MnP-type PdSn, [100] axis strained uniaxially by +1.5% | DFT (PBEsol) | DOS near E_F (about ±0.2 eV) 0.241 states/eV per atom | strain energy 0.917 meV/atom | axial stress under uniaxial loading (tensile positive) 1.148 GPa
Pt7Cu [Fm-3m], +3% biaxial strain in the (001) plane, other dimensions held | HSE06 hybrid DFT | DOS near E_F (about ±0.2 eV) 0.725 states/eV per atom
Pd2AuMg [P42/mmc], +1.5% uniaxial strain along [110] | EAM (force field) | strain energy 0.861 meV/atom | axial stress under uniaxial loading (tensile positive) 1.159 GPa
InB3N4 [Cm] | r2SCAN-L | calculated band gap 0.3 eV
RhCu₃Al₄ [P4/mmm, tetragonal] | MACE-MPA-0 (machine-learned potential) | G_Hill 42.63 GPa | isotropic Young's modulus in the Voigt–Reuss–Hill (VRH) scheme 115.8 GPa | elastic tensor component C11 149.4 GPa | elastic tensor component C12 125.5 GPa | elastic tensor component C13 122.9 GPa | elastic tensor component C33 186.5 GPa
PbSrPBr [R3m, rhombohedral] | HSE06 hybrid DFT | strong optical absorption onset E_onset at 10 μm⁻¹ 2.796 eV | reflectance R at λ = 589 nm 24.99 % | optical constant n at 589 nm 2.999 | k (589 nm) 0.035 | optical constant n at 193 nm 1.354 | k (193 nm) 1.897
C₂HgN₂ [I4̄2d, tetragonal], +4.5% shear, axes [110] and [001] | EV93 | orientationally averaged effective hole mass (harmonic average) 2.604 m0
LiCrS₂ [P3̄m1, trigonal] | DFT-LDA (remark: not the ground state) | maximum local spin moment 2.710 μ_B [measured: ordered moment = 2.26 μB (for Cr, powder neutron diffraction)]
Cu6Pd2BiSb [P-6m2] | DFT (PBEsol) | volume per atom 16 Å³/atom
CaCuAuSn₂ [Cm, monoclinic] | SevenNet-0 (machine-learned potential) | volume per atom 24 Å³/atom
Ge6S3Se2Te [Cm], -1.2% biaxial strain in the (001) plane | PET-OMAD-S (machine-learned potential) | volume per atom 21 Å³/atom
Ni₅Cu₃In₄ [P3m1, trigonal], external pressure of 12 GPa | TM | DOS near E_F (about ±0.4 eV) 0.514 states/eV per atom
TaAu₆Sb [P4/mmm, tetragonal] | DFT (PBEsol) | volume per atom 18 Å³/atom
CaF₂ [P6₃/mmc, hexagonal] | DD-RSH-CAM | calculated minimum direct energy gap 11.71 eV [measured: CaF2 (fluorite, Fm-3m): smallest direct gap = 11.7 eV (single crystal, Γ15-Γ1 interband transition, above exciton peak, reflection spectra)]
C₉H₈INO₂S [P1̄, triclinic], external pressure of 1.5 GPa | r2SCAN+D3(BJ) | lowest optical phonon frequency at Γ (imaginary shown as negative) 44.93 cm^-1
Y₆ScAlN₈ [P2/m, monoclinic] | MACE-MPA-0 (machine-learned potential) | formation energy per atom -1.6 eV/atom